r²SCAN run on Mo4CP2 (space group Pbam) finished: shear modulus = 97 GPa, Young modulus = 258 GPa
r²SCAN run on CaIr2O5 (space group Pm) (remark: the magnetic order is undecided) finished: total magnetic moment per atom = 0.02 μB/atom
GGA-PBEsol run on Li8LuScTi4Te13 (space group P3m1) finished: bulk modulus K = 37 GPa
r2SCAN+U+rVV10 run on NiGeF7 (space group I4/m) finished: mean atomic volume = 11.4 Å^3/atom